With DFT (PBEsol), we obtain for Ge2 Ir3 Pt1 Si2 (Amm2, No. 38) a θ_D^el of 310.3 K.

Calculations on La3AuCu2 (P4/mmm) (on the lattice of La3AuZn2) with r2SCAN meta-GGA yield a mean nearest-neighbor separation of 3.245 angstrom and a mean distance between the copper site and the 14 closest atoms of 3.458 angstrom.

With DFT (PBEsol), we obtain for Mg5 O7 Zn2 (I4/mmm, No. 139) a conduction-band effective mass of 0.30 m0.

With DFT (PBEsol), we obtain for In1 Lu1 Y1 Zn1 (I-4m2, No. 119) a density of states N(E) averaged over approximately E_F ± 0.4 eV of 0.655 states/eV per atom, a Γ-point frequency of the computational cell's topmost phonon branch of 185.1 cm-1 and a mixing energy relative to Y2ZnIn and Lu2ZnIn in the Fm-3m structure of 2.592 meV per atom.

Calculations on Co1 Lu2 Ni3 (R-3m, No. 166) with DFT (PBEsol) yield an elastic stiffness coefficient c13 of 100.9 GPa, an elastic stiffness coefficient c33 of 252.1 GPa, an elastic stiffness coefficient c44 of 55.35 GPa, a maximum atom-resolved spin moment of 0.345 μB, a VRH Poisson's ratio of 0.321 and a longitudinal acoustic velocity (polycrystalline average) of 4.459 km/s.

With r2SCAN meta-GGA, we obtain for Na4 Ni5 Pd1 (Cm, No. 8) a net spin moment of 0.4 μ_B/atom.

With HSE06 hybrid DFT, we obtain for Al4 Ga2 N5 P1 (P3m1, No. 156) a density of states N(E) averaged over approximately E_F ± 0.4 eV of 0.031 states/eV per atom, a G_H of 94.45 GPa, an isotropic Young's modulus in the Voigt–Reuss–Hill (VRH) scheme of 239.6 GPa, an elastic stiffness coefficient c11 of 304.3 GPa, an elastic stiffness coefficient c12 of 110.5 GPa and an elastic stiffness coefficient c13 of 94.89 GPa.

With HSE06 hybrid DFT, we obtain for Al4 Ni3 Pt1 (Cmmm, No. 65) a minimum optical phonon frequency ω_min at the Γ point (imaginary modes negative) of 84.99 cm-1.

With PET-OMat-S (machine-learned potential), we obtain for Al3 Hf2 Zr1 (Cmmm, No. 65) (remark: without LO-TO splitting) a highest-frequency Γ mode without LO–TO splitting of 297 cm-1.

With DFT (PBEsol), we obtain for CrB-type ScSi (Cmcm, No. 63) (uniaxially strained by -2% along [010]) a minimum optical phonon frequency ω_min at the Γ point (imaginary modes negative) of 193.7 cm-1.

With HSE06+D3(BJ), we obtain for trigonal Se ((10-10) in-plane biaxial strain of -1%) a theoretical bandgap energy of 1.7 eV. Experimentally, unstrained Se (hexagonal, P3121) has a band gap of 1.74 eV (300 K, direct).

Calculations on Ta2AlC MAX phase (P63/mmc, No. 194) ((11-20) in-plane biaxial strain of -3%) with PET-MAD-S 1.6 (machine-learned potential) yield a minimum optical phonon frequency ω_min at the Γ point (imaginary modes negative) of 64.91 cm-1.

With HSE06 hybrid DFT, we obtain for C1 Si1 Ti2 (P4/mmm, No. 123) (uniaxially strained by -0.5% along [100]) a theoretical bandgap energy of 0.0 eV.

Calculations on In3SbSe2 (I4/mmm) (+1.6% uniaxial strain along [110]) with r2SCAN meta-GGA yield an atomic volume of 26 Å3/atom.

With DFT (PBEsol), we obtain for Cu2 Nb1 Pt1 (P4/mmm, No. 123) a minimum optical phonon frequency ω_min at the Γ point (imaginary modes negative) of 82.07 cm-1.

With MACE-MPA-0 (machine-learned potential), we obtain for MgLiCuSnS4 (I-4) a G_H of 20.06 GPa, an isotropic Young's modulus in the Voigt–Reuss–Hill (VRH) scheme of 52.74 GPa, a Γ-point frequency of the computational cell's topmost phonon branch of 371.8 cm-1, a mixing energy relative to MgCu2SnS4 and MgLi2SnS4 in the I-42m structure of 5.695 meV per atom, a VRH Poisson's ratio of 0.315 and a longitudinal acoustic velocity (polycrystalline average) of 4.765 km/s.

With DFT (PBEsol), we obtain for Ni2 Pt1 Sc3 (P-3m1, No. 164) a crystal density of 7.729 g cm⁻³, a mean nearest-neighbor separation of 2.711 angstrom, a unit cell dimension a of 4.487 angstrom, a c-axis lattice parameter of 5.513 angstrom, an average bond length from Ni to its 8 closest atoms of 2.744 angstrom and an average bond length from Pt to its 8 closest atoms of 2.763 angstrom.

Calculations on Co2 In1 Y2 (Immm, No. 71) with WC yield a density of states N(E) averaged over approximately E_F ± 0.4 eV of 0.961 states/eV per atom, a spin polarization ratio near the Fermi energy of -8.37 % and a maximum atom-resolved spin moment of 0.359 μB.

With MACE-MPA-0 (machine-learned potential), we obtain for Mo1 Pd1 Zr2 (P4/mmm, No. 123) a bulk elastic modulus of 150 GPa.

With DFT (PBEsol), we obtain for TiRu2P2 (I4/mmm) a minimum optical phonon frequency ω_min at the Γ point (imaginary modes negative) of 66.00 cm-1.

With HSE06 hybrid DFT, we obtain for C1 Cr2 La1 Si2 (P4/mmm, No. 123) an atomic volume of 14 Å3/atom.

With HSE06+D3(BJ), we obtain for Al2S3 (C2/m) a theoretical minimum direct band gap of 3.255 eV. As measured, Al2S3 (α, P61) has a band gap of 4.1 eV (300 K).

With PET-MAD-S 1.6 (machine-learned potential), we obtain for Ga1 In5 P4 Sb2 (P3m1, No. 156) a minimum optical phonon frequency ω_min at the Γ point (imaginary modes negative) of 27.02 cm-1, an average κ_L at 300 K of 8.563 W/mK, a κ_ph(300 K) perpendicular to the c axis of 9.824 W/mK, a c-axis lattice thermal conductivity at 300 K of 6.041 W/mK and an orientation-averaged phonon thermal conductivity at 300 K for isotopically pure material of 8.603 W/mK.

With DFT (PBEsol), we obtain for ScZn2 (P6/mmm) (-3% biaxial strain in the (0001) plane, other dimensions held) a minimum optical phonon frequency ω_min at the Γ point (imaginary modes negative) of 117.2 cm-1.